Computed values

fluorite-type platinum dialuminide (111) (Fm-3m) by PET-MAD, on structures that it relaxed and DFT didn't (remark: on (111), with the saddle 0.40 eV below the gas) -> energy barrier for dissociating gaseous H<sub>2</sub>O on the surface from a machine learning force field (MLFF), with structures optimised by the same model 0.00 eV